First-principles data

Mg and Ge co-doped wurtzite GaN (16.7% and 16.7% of cation sites, respectively), zero pressure, single Ga32Mg8Ge8N48 SQS realization, uniform (no nucleation or domain walls) switching through the layered hexagonal structure by LDA (remark: not checked against measurements) → ferroelectric switching barrier 394.5 meV per formula unit, energy of the polarization-reversed state with respect to the starting state, for a fixed dopant arrangement 1.4 meV per formula unit, half of the polarisation reversal 2P_s along the c-axis 134.2 μC/cm2
wurtzite ZnO with Ca on 25% of the cation sites, (0001) film at +3% biaxial strain, one quasi-random Zn36Ca12O48 cell, single domain by r²SCAN (remark: the same calculation in r2SCAN+rVV10 missed its lab check) → effective piezoelectric coefficient d33,f of a clamped film along the film normal 17.04 pm/V